Simulation summary

Q: What does r2SCAN+rVV10//rev-vdW-DF2 give for the reaction MoH2Cp2* + O* → MoH2(cyclo[CCHCHCHCH])(Cp)* + OH* on Mo(111) (remark: this method puts whole depositions too far uphill)?
A: The energy of reaction with all species adsorbed separately is -1.36 eV.

Task: estimate the RPBE//rev-vdW-DF2 result for the reaction SiCl3N(C(CH3)(NCH3))(CH3)* → SiCl2N(C(CH3)(NCH3))(CH3)* + Cl* on Si-terminated CoSi2(111) (remark: not checked against measurements; a lower, chelated state may have been missed).
Answer: energy of reaction with all species adsorbed separately -1.64 eV